| Compound | Space group | Case | Functional | Remark | Result |
|---|---|---|---|---|---|
| monoclinic hafnium(IV) oxide | P21/c | Sn–Ta complex (Sn_Hf–Ta_Hf), net spin 1 μB at charge -2 and 2 μB at charge -3 | r2SCAN | the pair isn't bound at some charges; one charge would lose its carrier to a band; such barriers missed their lab check, and real ones can be far lower | classical electron capture barrier at charge -2 from the configuration coordinate diagram 0.25 eV |
| cubic diindium trioxide | - | Co substituting for In (Co_In), on the In site with 6 O neighbours at a mean 2.18 Å, net spin 4 μB at charge 0 and 3 μB at charge -1 | HSE06 | the carrier changes its orbital on the way; a real capture probably passes through an excited state; such barriers missed their lab check, and real ones can be far lower | classical electron capture barrier at charge 0 from the configuration coordinate diagram 0.03 eV; activation barrier for capture of an electron at charge 0, Marcus model 0.03 eV |
| MgO | Fm-3m | vanadium (V, which isn't a vacancy) on Mg's site, net spin 1 μB at charge +2 and 2 μB at charge +1 | r2SCAN | the carrier changes its orbital on the way; from an extrapolated curve; such barriers missed their lab check, and real ones can be far lower | classical electron capture barrier at charge +2 from the configuration coordinate diagram 2.32 eV; hole capture barrier Eb (classical, CCD, initial charge state q = +1) 0.01 eV |
| wurtzite zinc monoxide | P63mc | As substituting for O (As_O), net spin 0 μB at charge +3 and 1 μB at charge +2 | r2SCAN | it has rearranged away from the named sites; the same atoms are lower as another defect; a lower electronic state was found; one charge is never the lowest (negative U); one vibration describes it poorly; from an extrapolated curve; such barriers missed their lab check, and real ones can be far lower | classical electron capture barrier at charge +3 from the configuration coordinate diagram 0.23 eV; activation barrier for capture of an electron at charge +3, Marcus model 0.03 eV; Marcus activation energy for hole capture by the defect in charge state +2 0.27 eV |
| indium gallium zinc oxide | P2/m | W–vacancy complex (W_In–V_Ga), with its cations ordered, on the In site with 6 O neighbours at a mean 2.19 Å, net spin 1 μB at charge +1 and 0 μB at charge 0, in a metastable form at charge +1 | r2SCAN | the same atoms are lower as another defect; such barriers missed their lab check, and real ones can be far lower | classical electron capture barrier at charge +1 from the configuration coordinate diagram 0.48 eV; activation barrier for capture of an electron at charge +1, Marcus model 0.59 eV; hole capture barrier Eb (classical, CCD, initial charge state q = 0) 0.02 eV; Marcus activation energy for hole capture by the defect in charge state 0 0.02 eV |
| zincblende indium monophosphide | - | Rh substituting for In (Rh_In), net spin 2 μB at charge 0 and 3 μB at charge -1 | DD-r2SCAN | the spin is unsure; from an extrapolated curve; such barriers missed their lab check, and real ones can be far lower | hole capture barrier Eb (classical, CCD, initial charge state q = -1) 0.68 eV |
| alpha-quartz silicon(IV) oxide | P3221 | P–O complex (P_Si–O_i), net spin 1 μB at charge 0 and 0 μB at charge -1, in a metastable form at charge 0 | HSE06 | from an extrapolated curve; such barriers missed their lab check, and real ones can be far lower | hole capture barrier Eb (classical, CCD, initial charge state q = -1) 0.21 eV |
| zincblende gallium monophosphide | F-43m | Ir substituting for Ga (Ir_Ga), net spin 0 μB at charge 0 and 1 μB at charge -1, in a metastable form at charge -1 | HSE06 | the spin is unsure; from an extrapolated curve; such barriers missed their lab check, and real ones can be far lower | classical electron capture barrier at charge 0 from the configuration coordinate diagram 1.13 eV |
| zincblende carborundum | - | F substituting for C (F_C), net spin 1 μB at charge +2 and 0 μB at charge +1 | HSE06 | one vibration describes it poorly; from an extrapolated curve; such barriers missed their lab check, and real ones can be far lower | hole capture barrier Eb (classical, CCD, initial charge state q = +1) 0.01 eV |
| diamond (carbon) | - | substitutional O impurity (O_C), net spin 0 μB at charge +2 and 1 μB at charge +1 | DD-r2SCAN | the carrier changes its orbital on the way; such barriers missed their lab check, and real ones can be far lower | hole capture barrier Eb (classical, CCD, initial charge state q = +1) 0.00 eV |
| sinoite (disilicon dinitride oxide) | - | O-on-N antisite defect (O_N), net spin 0 μB at charge +1 and 1 μB at charge 0 | DD-r2SCAN | one charge is never the lowest (negative U); one vibration describes it poorly; from an extrapolated curve; such barriers missed their lab check, and real ones can be far lower | classical electron capture barrier at charge +1 from the configuration coordinate diagram 0.12 eV; activation barrier for capture of an electron at charge +1, Marcus model 0.03 eV; Marcus activation energy for hole capture by the defect in charge state 0 0.40 eV |
| ordered Hf0.5Zr0.5O2 | Pc | Al–H complex (Al_Zr–H_i), net spin 0 μB at charge 0 and 1 μB at charge -1 | HSE06 | one charge is never the lowest (negative U); from an extrapolated curve; such barriers missed their lab check, and real ones can be far lower | classical electron capture barrier at charge 0 from the configuration coordinate diagram 0.14 eV; activation barrier for capture of an electron at charge 0, Marcus model 0.15 eV |
| antiferrodistortive strontium titanium trioxide | - | Ti vacancy (V_Ti), net spin 1 μB at charge -1 and 0 μB at charge -2, in a metastable form at charge -1 | DD-r2SCAN | one charge is never the lowest (negative U); depends on the cell's size; may include a distortion of the host itself; such barriers missed their lab check, and real ones can be far lower | classical electron capture barrier at charge -1 from the configuration coordinate diagram 0.27 eV |
| diamond cubic elemental silicon | - | C–N complex (C_Si–N_i), net spin 0 μB at charge +1 and 1 μB at charge 0 | HSE06 | the carrier changes its orbital on the way; such barriers missed their lab check, and real ones can be far lower | hole capture barrier Eb (classical, CCD, initial charge state q = 0) 0.07 eV; Marcus activation energy for hole capture by the defect in charge state 0 0.07 eV |
| cubic zinc monosulfide | - | Pb substituting for Zn (Pb_Zn), net spin 0 μB at charge +2 and 1 μB at charge +1 | HSE06 | such barriers missed their lab check, and real ones can be far lower | classical electron capture barrier at charge +2 from the configuration coordinate diagram 1.80 eV; activation barrier for capture of an electron at charge +2, Marcus model 2.08 eV; hole capture barrier Eb (classical, CCD, initial charge state q = +1) 0.01 eV; Marcus activation energy for hole capture by the defect in charge state +1 0.00 eV |
| beta-gallium sesquioxide | - | Re substituting for Ga (Re_Ga), on the Ga site with 6 O neighbours at a mean 2.00 Å, net spin 2 μB at charge +2 and 3 μB at charge +1 | HISS | the carrier changes its orbital on the way; such barriers missed their lab check, and real ones can be far lower | classical electron capture barrier at charge +2 from the configuration coordinate diagram 0.98 eV; activation barrier for capture of an electron at charge +2, Marcus model 1.03 eV |
| monoclinic ZrO2 | P21/c | interstitial C, net spin 1 μB at charge -3 and 0 μB at charge -4, in a metastable form at charge -3 | HSE06 | one charge is never the lowest (negative U); the same atoms are lower as another defect; such barriers missed their lab check, and real ones can be far lower | classical electron capture barrier at charge -3 from the configuration coordinate diagram 0.10 eV; activation barrier for capture of an electron at charge -3, Marcus model 0.05 eV |
| diamond-cubic germanium | - | S–F complex (S_Ge–F_i), net spin 1 μB at charge 0 and 0 μB at charge -1 | HSE06 | one charge is never the lowest (negative U); it has rearranged away from the named sites; one vibration describes it poorly; such barriers missed their lab check, and real ones can be far lower | classical electron capture barrier at charge 0 from the configuration coordinate diagram 0.07 eV |
| hexagonal gallium mononitride | - | Cd–vacancy complex (Cd_Ga–V_Ga), net spin 1 μB at charge +1 and 0 μB at charge 0 | r2SCAN | the same atoms are lower as another defect; from an extrapolated curve; such barriers missed their lab check, and real ones can be far lower | hole capture barrier Eb (classical, CCD, initial charge state q = 0) 0.04 eV |
| hexagonal lanthanum sesquioxide | - | Sb substituting for La (Sb_La), net spin 1 μB at charge -1 and 0 μB at charge -2, in a metastable form at charge -1 | DD-r2SCAN | one charge is never the lowest (negative U); from an extrapolated curve; such barriers missed their lab check, and real ones can be far lower | classical electron capture barrier at charge -1 from the configuration coordinate diagram 0.27 eV |
| tetragonal germanium(IV) oxide | - | Ag substituting for Ge (Ag_Ge), net spin 1 μB at charge 0 and 2 μB at charge -1 | HSE06 | from an extrapolated curve; such barriers missed their lab check, and real ones can be far lower | hole capture barrier Eb (classical, CCD, initial charge state q = -1) 0.10 eV |
| cuprite (red copper oxide) | - | N substituting for O (N_O), net spin 1 μB at charge 0 and 0 μB at charge -1 | r2SCAN | from an extrapolated curve; such barriers missed their lab check, and real ones can be far lower | hole capture barrier Eb (classical, CCD, initial charge state q = -1) 0.30 eV |
| c-boron nitride | - | B-on-N antisite defect (B_N), net spin 0 μB at charge +2 and 1 μB at charge +1 | HSE06 | the spin is unsure; such barriers missed their lab check, and real ones can be far lower | hole capture barrier Eb (classical, CCD, initial charge state q = +1) 0.08 eV; Marcus activation energy for hole capture by the defect in charge state +1 0.08 eV |
| rhombohedral lanthanum aluminium oxide | R-3c | Cu substituting for Al (Cu_Al), net spin 1 μB at charge +1 and 2 μB at charge 0 | HISS | such barriers missed their lab check, and real ones can be far lower | hole capture barrier Eb (classical, CCD, initial charge state q = 0) 0.09 eV |